Simulation summary

1. Ba2AuAg3Sn4 (P-4m2): DFT-HSE06 density of states N(E) averaged over approximately E_F ± 0.4 eV 0.421 states/eV per atom
2. lanthanum dibromide (LaBr2), S_Br center in a sheet, sublattice concentration 1/24: WC (remark: doubtful: it includes the strain energy of another functional's geometry) ΔE_sub 0.01 eV
3. Sr3PdSn3Bi2 (P-62m), (10-10) surface, 7.1 Å film: DFT-r2SCAN specific surface energy 0.38 J m⁻²
4. Mg2Pd2Ag9Au3 (Amm2): DFT-PBEsol formation energy -0.18 eV/atom
5. LN-type zinc metastannate, vanadium replacing tin, sublattice concentration 1/8: DFT-r2SCAN M_tot per cell 0.999 Bohr magnetons, largest local magnetic moment (spin contribution) 1.042 Bohr magnetons
6. Hf2N2O(100) surface (C2/m), thickness t = 17.7 Å: HSEsol ionization potential (IP) 5.60 eV
7. CuTiZrS4 (Imma), neutral V_Ti center, 28-atom cell, μ_i = μ_i(pure element): DFT-r2SCAN E_form 3.94 eV
8. Ag4Cu, film with its surfaces parallel to the (001) planes, t_film ≈ 11 Å, surface ∥ parent {103}_tet: DFT-r2SCAN density of states N(E) averaged over approximately E_F ± 0.2 eV 0.285 states/eV per atom
9. Ta5Cu4Ge4(101) surface (I4/m), thickness t = 3.4 Å: HSE12s (remark: doubtful: it includes the strain energy of another functional's geometry) specific surface energy 2.30 J m⁻²
10. SrPdZnGe2 (I-4m2): MACE-MPA-0 (machine-learned potential) (remark: without LO-TO splitting) ω_max(Γ) 180 1/cm
11. CsAuSe3(010) surface (C2/c), thickness t = 13.1 Å: DFT-HSE06 calculated band gap 2.34 eV
12. Y3Sc3P2As3Sb (Cm): DFT-PBEsol formation energy -1.42 eV/atom
13. Sn2SiGeO8 (C2), neutral V_O center (site 3 of 4), 24-atom cell, μ_i = μ_i(pure element): MACE-MPA-0 (machine-learned potential) E_form 3.72 eV
14. Sc4RhPt2Zn(10-10) surface (R-3m), thickness t = 5.3 Å: PET-MAD-S 1.6 (machine-learned potential) specific surface energy 1.56 J m⁻²
15. CsIn5S8 (C2/m), neutral V_S center (site 2 of 4), supercell size: 28 atoms: DFT-PBEsol calculated largest spacing between adjacent energy levels near the Fermi level 0.913 eV, calculated energy of the lowest unoccupied state relative to the highest occupied state 0.913 eV
16. Li2Cu2TeO6 (C2/m), neutral Cu_Li center, supercell size: 33 atoms: optPBE-vdW M_tot per cell 0.001 Bohr magnetons, largest local magnetic moment (spin contribution) 0.541 Bohr magnetons
17. CrAsTe (P2_13), neutral Te_As center, supercell size: 24 atoms: DFT-HSE06 calculated largest spacing between adjacent energy levels near the Fermi level 0.822 eV, calculated energy of the lowest unoccupied state relative to the highest occupied state 0.000 eV, M_tot per cell 25 Bohr magnetons, largest local magnetic moment (spin contribution) 3.374 Bohr magnetons
18. Al4N2PAs (R3m), neutral P_As center, 32-atom cell, μ_i = μ_i(pure element): LAK (remark: doubtful: it includes the strain energy of another functional's geometry) E_form -0.92 eV
19. CsAuZnTe2 (C2/m), Hg_Zn center, sublattice concentration 1/6: DFT-r2SCAN length of lattice vector a 6.811 Å, unit-cell parameter b 14.58 Å, cell parameter along the c axis 7.185 Å, average distance from the dopant site to its 4 nearest neighbors 2.863 Å, relative variation of the volume per atom 1.538 %
20. InGeO3 (P-31m): SevenNet-0 (machine-learned potential) C44 16.88 GPa, Hill-averaged Poisson ratio 0.339, longitudinal sound speed in the polycrystalline material 4.881 km/s, S-wave velocity of the polycrystalline material 2.409 km/s, elastic Debye temperature θ_D 324.1 K
21. La2CoRhO6 (R-3): r²SCAN+rVV10 (remark: doubtful: it includes the strain energy of another functional's geometry) formation energy -2.51 eV/atom
22. NbRuGe(11-20) surface (P-6m2), thickness t = 10.6 Å: vdW-DF-cx calculated band gap 0.00 eV
23. Cu2P (Fm-3m): DFT-PBEsol bulk elastic modulus 137 GPa
24. Cu3Ga3Se2Te4 (C2), Ni_Cu center (site 1 of 3), sublattice concentration 1/6: DFT-r2SCAN M_tot per cell 1 Bohr magnetons, largest local magnetic moment (spin contribution) 0.841 Bohr magnetons